Simulation summary

| formula | symmetry | system | lab value | theory | remark | result |
|---|---|---|---|---|---|---|
| Al₂LaY | I4/mmm | - | - | revTPSS | - | N(E) within ~0.4 eV of E_F 0.451 states/eV per atom |
| Al₅Co₆Fe | C2/m | mercury dopant on an aluminum site (site 3 of 3), substituted fraction x = 1/15 | - | DFT (r2SCAN) | doubtful | substitution energy E_sub 3.17 eV |
| IrSrZn₂ | R3m | yttrium dopant on a strontium site, substituted fraction x = 1/8 | - | PET-OMat-S (machine-learned potential) | - | substitution energy E_sub -0.39 eV |
| BaLaAgS3 | P21/m | neutral La vacancy, 24-atom cell | - | DFT (r2SCAN) | - | average outward displacement of the defect's nearest neighbors 0.205 Å; largest displacement of a host atom 1.216 Å |
| CdO₃Zn₂ | Cc | (010) surface, 10.1-Å-thick slab | - | HISS | - | calculated VBM–CBM gap 2.88 eV |
| MgTl2MnF6 | Fm-3m | O substituting for F, 1 in 18 | - | r2SCAN+rVV10 | - | calculated largest E_g near the Fermi energy 1.342 eV; calculated energy gap between occupied and unoccupied states 1.220 eV |
| CuO₆Ta₂ | Imm2 | silver dopant on a copper site, substituted fraction x = 1/4 | undoped CuO6Ta2 (phase not stated): band gap = 2.4 eV | PBE0 | doubtful | calculated largest E_g near the Fermi energy 2.600 eV |
| MgCd2Zn3Se6 | Cm | Ga substituting for Cd (site 2 of 2), 1 in 6 | - | DFT-PBEsol | doubtful | total spin moment per cell 0.500 Bohr magnetons; largest single-site spin moment (m_max) 0.112 Bohr magnetons |